PBE predicts that ordered Sc₀.₆Al₀.₁Ga₀.₃N (Amm2, orthorhombic) has a ΔHf of -1.17 eV per atom.